Calculated properties

At the PBE0@PBE level, HfSiO4 (010) (Cmmm, orthorhombic) (6.5 Å film) shows a calculated band gap E_g of 4.67 eV. Measurements on bulk HfSiO4 (amorphous) find a band gap of 6.0 eV.
According to SCAN, Se substituting for Br (6-fold site) in Li6VBr8 (I4/mmm) (1 in 16) has a net μ_spin per cell of 5 Bohr magnetons and a maximum spin magnetic moment on a single atom of 2.333 Bohr magnetons.
According to PET-MAD-S 1.6 (machine-learned potential), NbHfTiC3 (P3m1, trigonal) has a bulk modulus B_0 of 255 GPa.
At the MACE-MPA-0 (machine-learned potential) level, neutral antisite S on the Cd sublattice (SCd) (site 1 of 2) in Zn3Cd2S5 (Cm, monoclinic) (30-atom cell, from the pure elements) shows an E_f of 2.92 eV.
According to vdW-DF-C09, a freestanding sheet of 1T-CoTe2 (2 layers) has an E_vac − E_F of 4.79 eV.
At the SevenNet-l3i5 (machine-learned potential) level, MgCdZn2O4 (P3m1) shows an atomic volume of 13.4 A^3/atom.
At the r2SCAN+D3(BJ) level, a freestanding sheet of PtSn2ZrSe8 (P2/m, monoclinic) (2 layers) shows an E_vac − E_VBM of 6.09 eV.
According to LDA, brucite MgH2O2 (P-3m1) (remark: doubtful: it includes the strain energy of another functional's geometry) has an enthalpy of formation of -2.01 eV/atom. As measured, MgH2O2 (P-3m1) has a formation enthalpy of -924.66 kJ/mol (298 K).
At the PBE level, the (100) surface of In2GaAl2Sb5 (Imm2) (4.5 Å film) shows a surface energy γ of 0.36 J m⁻².
According to PBE, zinc-blende GaAs (F-43m) has a polycrystalline longitudinal sound velocity of 4.763 km s⁻¹, an aggregate shear-wave velocity V_S of 2.816 km s⁻¹ and a θ_D^el of 323.2 K. As measured, it has a longitudinal speed of sound of 5.24 km/s, a transverse speed of sound of 3.35 km/s (single crystal, 300 K, piezoelectrically active shear mode) and a Debye temperature of 360 K (effective value at 300 K).
According to PBE0@PBE, SiGe2N4 (010) (P21/m, monoclinic) (6.0 Å film) has a calculated minimum direct band gap of 3.339 eV.
At the PBEsol level, Ge2STe (010) (Cm, monoclinic) (12.1 Å film) shows a calculated band gap E_g of 0.89 eV.